DFT-PBEsol predicts that IrFe₃Ti₂Hf₂ (#99) (SL with (m, n) = (2, 2)) has a Young's modulus E in the Hill approximation of 185.7 GPa, a maximum zone-centre phonon frequency ω_max of the modelled cell of 338.4 1/cm, a Poisson's ratio (Voigt–Reuss–Hill average) of 0.344, a v_L (polycrystal) of 4.952 km/s, a transverse wave speed c_T in a polycrystalline solid of 2.414 km/s and a Debye characteristic temperature from elastic data of 333.3 K.